Calculated properties

Formula & Symmetry & System & Method & Remark & Result \\
\hline
yttrium aluminum oxide Y$_4$Al$_2$O$_9$ & P2$_1$/c & aluminum self-interstitial, in the growth regime where the defect forms most readily & r2SCAN with HSE06 band edges & further charges may be stable & E$_{form}$ at the VBM (q = +3) -11.00 eV; E$_{form}$ at the VBM (q = +1) -1.64 eV; E$_{form}$ at the VBM (q = 0) 3.85 eV; E$_{form}$ at the VBM (q = -1) 9.48 eV; E$_{form}$ at the VBM (q = -2) 15.21 eV; E$_{form}$ at the VBM (q = -3) 20.75 eV \\
ScOCl & Pmmn & oxygen antisite on the chlorine site, in the growth regime where the defect forms most readily & r2SCAN+rVV10 with HSE06 band edges & - & defect formation energy with E$_F$ halfway between the VBM and CBM 1.22 eV \\